O₃ on fluorinated tetragonal (anatase) TiO₂(001) with terminal F at 4.7 nm⁻², adsorbed without dissociation, 0.78/nm²
functional: r2SCAN+rVV10
remark: not checked against measurements; the real surface's reconstruction is left out
adsorption energy (negative if bound): -0.48 eV

Mo(CO)₆ on hydroxylated β-Ga₂O₃(010) (5.8 terminal and 5.8 bridging OH per nm²), adsorbed without dissociation, 0.73/nm²
functional: ωB97M-V//r2SCAN+rVV10
remark: not checked against measurements
adsorption energy (negative if bound): -0.78 eV

atomic F adsorbed on Al/Ir-terminated IrAl(110) precovered with 11.7 F per nm², 1.02 nm² cell
functional: r2SCAN+rVV10//rev-vdW-DF2
remark: the same calculation in rev-vdW-DF2 missed its lab check on clean surfaces; the surface itself rearranges; the layer rearranges into a lower form than its reference; an adsorbed state may be short-lived; the layer has a lower arrangement that the search missed; may include a further rebuilding of the surface
adsorption energy (negative if bound): -4.56 eV
change in adsorption energy from the clean surface (positive if weaker): -0.28 eV

SiH₄ adsorbed on the I-precovered Si-terminated C54-TiSi₂(111) surface (5.9 I/nm²), 1.36 nm² surface supercell
functional: optB88-vdW//rev-vdW-DF2
remark: the same calculation in rev-vdW-DF2 missed its lab check on clean surfaces; the layer has a lower arrangement that the search missed
adsorption energy (negative if bound): -0.35 eV

MoO2Cl2 adsorbed on Si(100)-(2×1), with one Br on each dimer atom, coverage 0.85 per nm², intact
functional: RPBE-D3//r2SCAN+rVV10
remark: not checked against measurements; at best metastable, as a reacted form is lower in r2SCAN+rVV10
adsorption energy (negative if bound): -0.34 eV

Si₃H₈ adsorbed on the silicon-terminated (112) face of tetragonal MoSi₂ already covered with 14.5 fluorine atoms per square nanometer, 1.24 nm² surface supercell
functional: r2SCAN+rVV10//rev-vdW-DF2
remark: the same calculation in rev-vdW-DF2 missed its lab check on clean surfaces; the surface itself rearranges; the layer rearranges into a lower form than its reference; may include a further rebuilding of the surface
adsorption energy (negative if bound): -0.61 eV
change in adsorption energy from the clean surface (positive if weaker): -0.08 eV

N₂ adsorbate on a hydroxylated monoclinic HfO₂(001) surface with a bridging OH coverage of 7.6 per nm², adsorbed without dissociation, 0.95/nm²
functional: rev-vdW-DF2//r2SCAN+rVV10
remark: not checked against measurements
adsorption energy (negative if bound): -0.17 eV

(CH₃)₃CNH₂* on Cl-precovered Rh(111), 6.0 Cl nm⁻², 1.01 nm² surface supercell
functional: rev-vdW-DF2
remark: this method missed its lab check on clean surfaces
adsorption energy (negative if bound): -1.23 eV
change in adsorption energy from the clean surface (positive if weaker): 0.21 eV